Computed values

| formula | space group | system | functional | remark | result |
|---|---|---|---|---|---|
| K₂YNi₄Ge₄ | I4/mmm, tetragonal | - | r²SCAN+rVV10 | - | density ρ 4.82 g/cm^3; cohesive energy 4.21 eV per atom; total density of states (TDOS) at EF 0.787 per eV per atom |
| double perovskite Ba₂YSbO₆ | - | - | r²SCAN | - | bulk modulus 144 GPa |
| Ca₃Mg₄Si₄ | Immm, orthorhombic | - | r²SCAN | - | density ρ 2.27 g/cm^3; ΔE vs. competing phases 16 meV per atom; cohesive energy 3.31 eV per atom; total density of states (TDOS) at EF 0.11 per eV per atom |
| ScGaO₃ | Pnma, orthorhombic | - | HSE06 with spin-orbit coupling | - | Eg,dir − Eg (HSE06+SOC) 0.00 eV; SOC-induced band gap narrowing (HSE06) 0.00 eV |
| LuY₄Co₄Al₃ | Cmcm, orthorhombic | neutral Va(Y) center | r²SCAN | - | total magnetic moment change ΔM upon vacancy formation 0.22 μB |
| CuVO₃ | R3c, rhombohedral | - | r²SCAN+U | - | G 36 GPa; E-modulus 100 GPa |
| CaNd₂Ga₂O₇ | Cc, monoclinic | (511) surface plane | r²SCAN | - | surface energy per unit area 1.34 J/m² |
| Na₄Zr₂Si₃O₁₂ | R3̄c, rhombohedral | element: Na | r²SCAN | - | Eb of the most loosely bound Na atom 4.64 eV; deintercalation potential of the least strongly bound Na atom 4.64 V; decrease in cell volume on removing the least strongly bound Na atom -0.9 Å3; change in total magnetic moment of the cell on removing one Na atom 0.93 μB; V_onset for Na extraction 4.64 V |
| MoSeS | P3m1, trigonal | - | an optimally tuned hybrid (PBE-based) | - | optimally tuned αSR 7.4 %; second central moment of the Wannier function used in the tuning procedure 4.29 Å² |
| BaPbS₄ | C2, monoclinic | - | r²SCAN | - | density ρ 4.70 g/cm^3; cohesive energy 3.79 eV per atom |
| BaCu₂SnS₄ | I222, orthorhombic | - | r²SCAN | - | formation energy per atom -0.93 eV per atom |
| La5Te3 | P63/mcm | - | r²SCAN+rVV10 | - | formation energy per atom -1.34 eV per atom |
| PbSi₂O₆ | P3̄1m, trigonal | - | r²SCAN+rVV10 | - | G 130 GPa; E-modulus 326 GPa |
| Ca12Te4O25 | P1 | - | HSE | - | calculated min. direct gap 4.47 eV; calculated Eg (with SOC) 4.46 eV |
| Cu3P | Pm-3m | - | HSE | - | total magnetic moment per atom 0.00 μB per atom |
| HfPd5Tl2 | I4/mmm | - | r²SCAN | - | density ρ 11.96 g/cm^3; ΔE vs. competing phases 137 meV per atom; cohesive energy 4.31 eV per atom; total density of states (TDOS) at EF 0.36 per eV per atom |
| Bi₈Al₂CrSi₉O₃₆ | Pm, monoclinic | - | HSE | - | calculated band gap Eg 2.84 eV |
| Li₂SnO₃ | P3₁12, trigonal | - | G₀W₀@r²SCAN (with r²SCAN's spin-orbit coupling added) | - | calculated spin-orbit-corrected G0W0 minimum direct gap 5.08 eV; calculated direct QP gap minus fundamental QP gap (G_0W_0, SOC included) 0.07 eV |
| Sr₃La₃Zn₂RuO₁₂ | Cm, monoclinic | - | r²SCAN (on a learned potential's structures, which DFT didn't relax again where its forces were small, with any size correction from that potential's own relaxations) | here with no correction for the supercell's size | Em (O vacancy, 3D) 1.90 eV |
| K5SnO3 | C2/m | - | r²SCAN+rVV10 | - | total magnetic moment per atom 0.00 μB per atom |
| AlSbO3(SeO3) | P3 | - | r²SCAN+D4 | - | density ρ 5.25 g/cm^3 |
| MgPtSi | P-62m | - | r²SCAN | - | volume per atom 15.9 A^3/atom |
| KBaTiTaO₆ | R3m, rhombohedral | - | r²SCAN | - | density ρ 6.47 g/cm^3; cohesive energy 6.41 eV per atom |
| Cs₃TeF | Pm3̄m, cubic | - | r²SCAN+rVV10 | - | G 11 GPa; E-modulus 29 GPa |
| Sr2YPaO6 | P21/c | - | r²SCAN | - | volume per atom 15.6 A^3/atom |
| BaTi15C12S6 | P-31m | - | r²SCAN | - | bulk modulus 135 GPa |
| CsTh₂As₃ | P3̄m1, trigonal | elements: metals | r²SCAN+rVV10 | - | energy cost of the most favourable interchange of two atoms of different species 4.47 eV |
| C15 TaCr₂ | - | (110) surface plane, no spin | r²SCAN | - | surface energy per unit area 3.54 J/m² |
| Mn2InN | Cmcm | - | r²SCAN | - | bulk modulus 64 GPa |
| HgSc₂S₄ | Fd3̄m, cubic | - | r²SCAN+rVV10 | - | bulk modulus 79 GPa |
| Ti₄C₃As | P6₃/mmc, hexagonal | - | r²SCAN | - | formation energy per atom -1.00 eV per atom |
| YNiGa2 | Cmcm | compare: structure | PBEsol against the same structure relaxed again | - | ΔE (PBEsol) with respect to the trial's reported lower-lying structure -12 meV per atom |